DFT results

Calculations on monoclinic As₂Se₃ (space group P2₁/c, monoclinic) with an optimally tuned hybrid (PBE-based, with a spin-orbit correction) yield a calculated excess of the least direct gap over the band gap, by the optimally tuned hybrid of 0.28 eV. With an optimally tuned hybrid (PBE-based, with a spin-orbit correction), we obtain for LiBeAs (space group P4/nmm, tetragonal) a calculated excess of the least direct gap over the band gap, by the optimally tuned hybrid of 0.33 eV. With an optimally tuned hybrid (PBE-based), we obtain for LiCaMgSiN3 (space group C2/m) a calculated excess of the least direct gap over the band gap, by the optimally tuned hybrid of 0.47 eV, a tuned share of exact exchange at short range of 26.0 % and a spread of the Wannier function that it's tuned on of 1.50 Å². With an optimally tuned hybrid (PBE-based, with a spin-orbit correction), we obtain for ZnAl₂GeN₄ (space group Pmn2₁, orthorhombic) a calculated excess of the least direct gap over the band gap, by the optimally tuned hybrid of 0.00 eV. Calculations on HgBeTe₂ (space group I-42d, tetragonal) with an optimally tuned hybrid (PBE-based, with a spin-orbit correction) yield a calculated excess of the least direct gap over the band gap, by the optimally tuned hybrid of 0.00 eV. Calculations on sulvanite-type Cu₃VTe₄ with an optimally tuned hybrid (PBE-based, with a spin-orbit correction) yield a calculated excess of the least direct gap over the band gap, by the optimally tuned hybrid of 0.35 eV. With an optimally tuned hybrid (PBE-based, with a spin-orbit correction), we obtain for perovskite KZnF3 (space group Pm-3m) a calculated excess of the least direct gap over the band gap, by the optimally tuned hybrid of 1.62 eV.